compound & symmetry & case & method & remark & mass-weighted structural difference ΔQ = (Σ mi ΔR_i²)^½ between charge states -1 and -2 [amu^½ Å] & maximum atomic displacement between charge states -1 and -2 [angstrom] \\
\hline
β-Si3N4 & No. 176 & vacancy on the N sublattice complexed with a H interstitial defect (V_N–H_i), on N bonded to 3 Si at 1.74 Å on average, magnetization 1 μB per cell at charge -1 and 0 μB per cell at charge -2, not the lowest-energy form at charge -1 & r²SCAN & one charge is never the lowest (negative U) & 1.67 & 0.24 \\